Computed values

N12 gives half-Heusler TaRhSn (under biaxial strain of +3% in the (001) plane) a volume of 19.7 A^3/atom.